Simulation summary

Within r2SCAN, Al13Cu3H10O26 (space group R-3m, #166) is found to have a K0 of 177 GPa.